First-principles data

compound; space group; system; theory; remark; net moment [μB per atom]
cubic Ni₃Rh; Pm3̄m, No. 221; (111) slab, 6.2 Å thick film; DFT-PBEsol; doubtful; 0.77
tetragonal CoFePd₂; I4/mmm, No. 139; -; DFT (LDA); -; 1.36
Nb4CrFeB4; P4/m; -; DFT-PBEsol; -; 0.16
rhombohedral CoF₆LiMgNa; R3, No. 146; -; PBEsol+SOC; -; 0.30
MnRh2Al; Fm-3m; (110) surface, 6.3 Å film; HISS; -; 1.28
tetragonal FeO₆Sb₂; P4₂/mnm, No. 136; -; N12; -; 0.46
tetragonal CoPt₈; I4/mmm, No. 139; (110) slab, 17.5 Å thick film; DFT-HSE06; -; 0.55
rhombohedral CoNi₃Pt; R3m, No. 160; (112̄0) slab, 7.7 Å thick film; DFT-r2SCAN; -; 0.90